When tetragonal TiZnMg30O32 (P4/mmm) is calculated with r2SCAN+U, the average partial charge on magnesium by Bader partitioning is 1.74 e, the average partial charge on zinc by Bader partitioning is 1.30 e, the average partial charge on titanium by Bader partitioning is 1.51 e and the average partial charge on oxygen by Bader partitioning is -1.72 e.

When monoclinic Be2HgSrF8 (C2/m) is calculated with DFT-r2SCAN, the average partial charge on strontium by Bader partitioning is 1.76 e, the average partial charge on mercury by Bader partitioning is 1.41 e, the average partial charge on beryllium by Bader partitioning is 1.78 e and the average partial charge on fluorine by Bader partitioning is -0.84 e.